Calculated properties

compound	space group	functional	remark	result	expt.
trinickel silicide (Ni3Si)	Pm-3m	r²SCAN+D3	-	ΔEf -0.47 eV/atom	formation enthalpy = -35.5 kcal/mol (298 K)
phosphoric acid (H3PO4)	P2_1/c	MS2	-	theoretical band-gap energy 6.40 eV	-
TmPO4	I41/amd	PBE	4f levels left out	theoretical direct gap Eg^dir 5.95 eV	-
spinel MnV2O4	-	LDA	-	bulk modulus B 212 GPa	-